1. CsHSe3 in P2_1, No. 4: DFT-PBEsol transverse speed of sound in a polycrystal 1.068 km/s, elastic Debye temperature 114.3 K
2. Hg3PI3 in Pm, No. 6: mTASK hole mass (harmonic mean over directions) 0.340 m_e
3. SnPb4SeTe4 in C2/m, No. 12, uniaxial strain ε = +1% along [001]: hybrid DFT (HSE06) computed smallest direct gap 0.820 eV, energy relative to the unstrained cell 0.434 meV/atom, uniaxial stress, positive in tension 0.433 GPa
4. CaMgGe in P4/nmm, No. 129: DFT-PBEsol bulk modulus 48 GPa
5. Nb3Co2Ga3 in P-62m, No. 189: DFT-PBEsol volume 14.8 Å³/atom
6. YWO4 in Cmmm, No. 65, (001)-plane biaxial strain: -3%: DFT-PBEsol volume 12.4 Å³/atom
7. ordered KSe0.75S0.25 in P3m1, No. 156: DFT (r2SCAN) volume 33.1 Å³/atom
8. SnZnSe2 in R3m, at 1 GPa: DFT (LDA) lowest optical phonon at the zone centre (negative if imaginary) 39.08 cm⁻¹